With DFT-HSE06, we obtain for C2LiN4Sc (C2/m, monoclinic) a computed min. direct gap of 4.18 eV, a mass per unit volume of 2.40 g cm⁻³ and a signed distance to the hull of all other phases (positive above) of 10 meV/atom.